First-principles data

Ta5W (space group P-3m1) (P = 8 GPa) was studied in r²SCAN, where its calculated electronic band gap equals 0.0 eV.
Within HSEsol, AlReSn (space group I4mm) is found to have a calculated electronic band gap of 0.9 eV.
Within r²SCAN, BN3Ti4 (space group Pm-3m) (in the Zr4BN3 lattice) is found to have a calculated electronic band gap of 0.0 eV.
Within LAK, Ba2Br6RbTl (space group R3) (in the KTlBa2Br6 lattice) is found to have a calculated electronic band gap of 4.6 eV.